Hf2TiSnC2O2 (Pm), 2 + 2 superlattice by r2SCAN -> average distance from Ti to its 6 nearest neighbors 2.306 Å, average distance from Sn to its 6 nearest neighbors 2.665 Å